Simulation summary

Crystal & Space group & Case & Method & Ionization potential [eV] \\
\hline
(001) Li7Nb8O24 surface & P1 & terminated by O over O, O and 2 Nb, from the bulk band edges & HSE06 & 8.19 \\
(0001) GdRbS2 surface & R-3m & terminated by half a plane of Rb over S, from the bulk band edges & HSE06 & 2.27 \\